Computed values

- NpOSe [P4/nmm], +0.8% uniaxial strain along [100]: MACE-MPA-0 (machine-learned potential) energy relative to the unstrained cell 0.437 meV/atom, uniaxial stress, positive in tension 0.987 GPa
- cubic Pb2FeNbO6 [Fm-3m], keeping the Pb2AlNbO6 lattice: PBEsol density of states within about 0.2 eV of the Fermi level 0.389 states/eV per atom, spin polarisation near the Fermi level -99.42 %, largest spin moment on one atom 0.911 μB [lab value: unstrained PbFe0.5Nb0.5O3 (alloy, rhombohedral perovskite, R3): ordered moment 2.55 μB (polycrystal, for Fe, 4.2 K, neutron diffraction)]
- rhombohedral Mg2HfAsO6 [R3]: SevenNet-0 (machine-learned potential) lowest optical phonon at the zone centre (negative if imaginary) 142.6 cm⁻¹
- orthorhombic Cu4InGaAl2S8 [Amm2]: SCAN calculated band gap 1.02 eV
- HgZnSe2 [P-4m2], Pm order with 67% unlike pairs: SCAN0 (remark: doubtful: it includes the strain energy of another functional's geometry) energy relative to the R3m order -14.59 meV/atom
- La2MoWN6 [R3]: LDA calculated band gap 1.20 eV
- tetragonal K3Na2AuO2Te [P-4m2]: r2SCAN energy of formation -1.16 eV per atom
- cubic MoCu3 [Pm-3n]: r2SCAN energy of formation 0.52 eV per atom